| Crystal | Symmetry | System | Theory | Remark | Surface energy [J/m2] |
|---|---|---|---|---|---|
| TiLi$_{5}$N$_{3}$ | Imm2, #44 | (101) surface plane | r2SCAN | may be polar | 1.2 |
| Sr2GaTaO6 | I4/m | (103) surface | r2SCAN | - | 1.4 |
| Al$_{5}$Re$_{3}$Sm$_{4}$ | C222$_{1}$, #20 | (021) surface plane | PBEsol | - | 1.6 |
| Ag$_{2}$SrGeS$_{4}$ | I222, #23 | (100) surface plane | r2SCAN+rVV10 | - | 0.5 |
| scheelite-type calcium molybdate | I4$_{1}$/a, #88 | (001) surface plane | r2SCAN+rVV10 | - | 0.7 |
| Hg2SnS4 | I-4 | (101) surface | r2SCAN+rVV10 | may be polar | 0.5 |
| AcI3 | P63/m | (23-50) surface | r2SCAN+rVV10 | - | 0.2 |
| titanium diantimonide | Pnnm, #58 | (100) surface plane | r2SCAN+rVV10 | - | 1.0 |
| TaHfSi | Pnma, #62 | (201) surface plane | r2SCAN | - | 2.7 |
| SnZr$_{4}$B$_{2}$N$_{2}$ | P3m1, #156 | (10$\bar{1}$2) surface plane | r2SCAN | - | 2.1 |
| ZnPt$_{2}$ | P2/m, #10 | (11$\bar{5}$) surface plane | r2SCAN | - | 1.5 |
| FeCo2Si3 | Cmmm | (100) surface | r2SCAN | - | 1.4 |
| In$_{3}$Li$_{3}$SiTe$_{4}$Se$_{4}$ | Pc, #7 | (010) surface plane | r2SCAN+rVV10 | - | 0.4 |
| Nb$_{2}$TaO$_{6}$ | P4$_{2}$/mnm, #136 | (001) surface plane | r2SCAN | - | 1.3 |
| Al4Mo2O9 | P-3c1 | (11-23) surface | r2SCAN | - | 2.0 |
| Ba$_{4}$Ge$_{2}$Te$_{3}$ | F$\bar{4}$3m, #216 | (100) surface plane | r2SCAN+rVV10 | - | 0.3 |